Computed values

Compound, Symmetry, Functional, avg. distance from Rb to its 11 NNs [Å]
ordered Cs₀.₅Rb₀.₅Te, Pmc2₁, r²SCAN, 3.921